DFT results

* tetragonal SnAg3Sc4 (P4/mmm): DFT (r2SCAN) bulk modulus B0 86 GPa
* monoclinic AgFeLa3 (C2/m): DFT (r2SCAN) bulk modulus B0 34 GPa